DFT results

Calculations on zirconium platinum sulfide (ZrPtS₄) (P2/m, #10) (biaxial ε_∥ = +0.8%, (100) plane) with PBE+D3(BJ) yield a longest Zr–neighbour distance in the first coordination sphere of 2.561 Å and a (100) out-of-plane strain of -0.678 %. With PET-MAD-S 1.6 (machine-learned potential), we obtain for Cl₃Cs₂F₃Pt (Fmm2, #42) a volume of 26 Å3/atom.